Computed values

[DFT (r2SCAN)] CoCu6Ga8 (space group Pm-3m, cubic): E_form = -0.01 eV/atom
[r²SCAN+U+rVV10] MnSi2O6 (space group P-1, triclinic): E_form = -2.62 eV/atom
[r²SCAN+rVV10] KPt3Ga4 (space group P4/mmm): E_form = -0.52 eV/atom
[DFT (r2SCAN)] rock-salt cadmium(II) sulfide (space group Fm-3m, cubic): E_form = -0.73 eV/atom; vs measured: CdS (ZnS type): formation enthalpy = -162 kJ/mol
[r²SCAN+rVV10] Bi4Cu4O4S5 (space group P4/mmm, tetragonal): E_form = -0.72 eV/atom
[DFT (r2SCAN)] Na4Pb2Si3O12 (space group R-3c, rhombohedral): E_form = -2.15 eV/atom
[r²SCAN+rVV10] In4Se5S (space group C2/m): E_form = -0.62 eV/atom
[DFT (r2SCAN)] V5W3Re10Al2 (space group I4/mmm): E_form = -0.32 eV/atom
[DFT (r2SCAN)] Mg2CdZn2S5 (space group C2, monoclinic): E_form = -1.20 eV/atom
[r²SCAN+rVV10] Ti2CBr2 (space group R-3m, rhombohedral): E_form = -1.28 eV/atom
[DFT (r2SCAN)] ScNiC2 (space group P4/nmm, tetragonal): E_form = -0.37 eV/atom
[DFT (r2SCAN)] Ba2Hg5In (space group Pmmn, orthorhombic): E_form = -0.47 eV/atom
[hybrid DFT (HSE06)] Zn6Ti13O32 (space group R3, rhombohedral): E_form = -2.80 eV/atom
[r²SCAN+rVV10] BaCaSi (space group P63mc, hexagonal): E_form = -0.44 eV/atom
[DFT (r2SCAN)] Sr6Zr3O10S2 (space group P21/c, monoclinic): E_form = -3.30 eV/atom
[r²SCAN+rVV10] NaLiMg4Ga2Te8 (space group P-42m, tetragonal): E_form = -0.85 eV/atom